Calculated properties

Compound  Space group  Method  Worst-axis resistivity scaling figure of merit ρ0 × λ [×10⁻¹⁶ Ω m²]
hexagonal La8S  #189  r2SCAN  56.1